Computed values

| Compound | Symmetry | Theory | Result |
|---|---|---|---|
| SrGa2Te4 | I4/m | r2SCAN+rVV10 | n(Ga 4s) per atom summed over filled states 1.1; VBM-referenced center of mass of the occupied Ga 4s partial DOS -6.59 eV; n(Ga 4p) per atom summed over filled states 1.9; n(Te 5s) per atom summed over filled states 1.8; VBM-referenced center of mass of the occupied Te 5s partial DOS -10.43 eV; n(Te 5p) per atom summed over filled states 4.5 |
| monoclinic Rb₂PbNpBr₈ | #10 | r2SCAN+U | average Rb Bader charge 0.86 e; average Pb Bader charge 1.24 e; average Np Bader charge 2.19 e; average Br Bader charge -0.64 e |
| C9H6F3NOS | P21 | r2SCAN+rVV10 | hole mass along the b-axis 1.6 m_0; hole mass along the a-axis 3.7 m_0 |
| tetragonal SrPdF₄ | #140 | r2SCAN shifted to the HSE06 gap | direct absorption onset at α = 1 μm⁻¹ 3.91 eV; computed absorption threshold measured from the band-gap energy 0.30 eV; direct absorption onset at α = 10 μm⁻¹ 7.15 eV; coefficient of direct absorption for 589 nm light 0.00 per μm; ideal solar cell efficiency for a 0.5 μm thick absorber with direct absorption only 0.2 % |